Simulation summary

[PBEsol] MnP2O6 [No. 162], neutral P vacancy, vs. pure elements, 27 atoms/cell: defect formation energy = 7.7 eV
[PBE] FeCo2Ni [No. 119], neutral Co vacancy (site 1 of 2), vs. pure elements, 32 atoms/cell (remark: doubtful: it includes the strain energy of another functional's geometry): defect formation energy = 1.6 eV
[rSCAN] TiTaAl6 [Cmmm], neutral Ta vacancy, 32-atom cell, from the pure elements (remark: doubtful: it includes the strain energy of another functional's geometry): defect formation energy = 2.3 eV
[PBEsol] MoN [No. 194], neutral Mo vacancy (site 1 of 2), 32-atom supercell at -0.8% equibiaxial strain parallel to (0001), Mo-rich growth conditions: defect formation energy = 1.4 eV